Computed values

Compound, Symmetry, Theory, Volume [Å³/atom]
TaNb3AsP3, Cm, CHGNet 0.3.0 (machine-learned potential), 16.5